Simulation summary

Within r2SCAN+rVV10, polar orthorhombic (Pca21) Hf0.5Zr0.5O2 with B on 6.25% of the cation sites and compensating vacancies on 1.56% of the O sites (stress-free, one quasi-random Hf15Zr15B2O63 cell) is found to have a cell volume normalised by the number of cation sites of 33.49 Å^3 and a mean polar off-site displacement of the anion sublattice from fluorite of 0.251 Å.
the antipolar Pbca phase of Hf0.5Zr0.5O2 with 12.5% cation-site V and 6.25% anion-site N substitution (stress-free, one quasi-random Hf14Zr14V4O60N4 cell) was studied in r2SCAN+rVV10, where its cell volume normalised by the number of cation sites equals 32.59 Å^3.
polar o-phase Hf0.5Zr0.5O2 (Pca2_1) doped with Y on 6.25% of cation sites, with 1.56% of the O sites vacant for charge compensation and a further 3.12% vacant uncompensated (stress-free, one quasi-random Hf15Zr15Y2O61 cell, uniform polarization reversal through the tetragonal structure) was studied in r2SCAN+rVV10, where its transition-state volume per cation equals 33.75 Å^3 and its computed electronic band gap (at the transition state) equals 1.4 eV.
Within r2SCAN+rVV10, orthorhombic antipolar HfO2 (space group No. 61, Pbca) containing magnesium on 3.12% of its cation sites and charge-balancing oxygen vacancies on 1.56% of its O sites (clamped to the polar phase's (111) plane at +2% biaxial strain, in its own lowest orientation, one quasi-random Hf31MgO63 cell) is found to have a cell volume normalised by the number of cation sites of 33.81 Å^3 and a σ_∥ (mean in-plane stress, tensile positive) of 8.7 GPa.
Within r2SCAN+rVV10, layered hexagonal (held flat) AlN with In on 16.7% of the cation sites, with the dopants filling adjacent basal planes in turn (stress-free, Al40In8N48 cell) is found to have a cell volume normalised by the number of cation sites of 21.29 Å^3 and a c/a ratio of 1.281.
polar orthorhombic (Pca21) ZrO2 with Ti on 12.5% of the cation sites ((001) film at 0% biaxial strain, one quasi-random Zr28Ti4O64 cell) was studied in r2SCAN+rVV10, where its cell volume normalised by the number of cation sites equals 33.36 Å^3, its mean polar off-site displacement of the anion sublattice from fluorite equals 0.264 Å and its σ_∥ (mean in-plane stress, tensile positive) equals -0.1 GPa.
polar orthorhombic (Pca21) ZrO2 with Sb on 6.25% of the cation sites and compensating vacancies on 1.56% of the O sites (stress-free, one quasi-random Zr30Sb2O63 cell, uniform polarization reversal through the tetragonal structure) was studied in r2SCAN+rVV10, where its transition-state volume per cation equals 34.34 Å^3 and its computed electronic band gap (at the transition state) equals 2.8 eV.
(Ca, Hf) co-doped layered hexagonal Al0.67Sc0.33N with 2.08% Ca and 2.08% Hf on the cation sites, layers held flat (stress-free, one quasi-random Al30Sc16HfCaN48 cell) was studied in r2SCAN+rVV10, where its cell volume normalised by the number of cation sites equals 22.24 Å^3 and its c/a ratio equals 1.248.
the antipolar Pbca phase of ZrO2 with 6.25% of the cations replaced by La, another 3.12% by Ge and 1.56% of the O atoms removed for charge compensation (stress-free, one quasi-random Zr29La2GeO63 cell) was studied in r2SCAN+rVV10, where its cell volume normalised by the number of cation sites equals 34.09 Å^3.
t-Hf0.5Zr0.5O2:Ca (P42/nmc) with 3.12% Ca on the cation sublattice and 1.56% charge-compensating V_O on the O sublattice (clamped to the polar phase's (111) plane at -2% biaxial strain, in its own lowest orientation, one quasi-random Zr16Hf15CaO63 cell) was studied in r2SCAN+rVV10 (remark: the tetragonal cell is distorted, and is tetragonal only on average), where its cell volume normalised by the number of cation sites equals 33.20 Å^3 and its σ_∥ (mean in-plane stress, tensile positive) equals -3.7 GPa.
Within r2SCAN+rVV10, GaN (wurtzite), In content 33.3% of cation sites ((0001) film at -2% biaxial strain, one quasi-random Ga32In16N48 cell, lowest unconstrained path found for polarization reversal in 48 formula units) is found to have a transition-state volume per cation of 25.26 Å^3, a c/a (TS) of 1.732 and a computed electronic band gap (at the transition state) of 1.3 eV.
polar orthorhombic HfO2 (space group 29) with a cation-site Ti fraction of 25% (stress-free, one quasi-random Hf24Ti8O64 cell, uniform polarization reversal with oxygen crossing the cation planes, through Pbcm) was studied in r2SCAN+rVV10, where its transition-state volume per cation equals 31.29 Å^3 and its computed electronic band gap (at the transition state) equals 3.1 eV.